Simulation summary

Sn2S3Se (Cm) (at 6 GPa) was studied in r²SCAN+rVV10 (remark: doubtful), where its electron effective mass equals 0.28 electron masses.
Within DFT-PBE, trigonal Li13Ge5 (P-3m1) (remark: doubtful: it includes the strain energy of another functional's geometry) is found to have a formation energy of -0.38 eV per atom.
Within CHGNet 0.3.0 (machine-learned potential), rhombohedral AlBiFe2O6 (R3) (remark: without LO-TO splitting) is found to have a highest zone-center phonon of 642 cm⁻¹.
Within DFT-PBEsol, SnSi3O8 (C2) (remark: doubtful) is found to have a lattice constant b of 7.181 Å.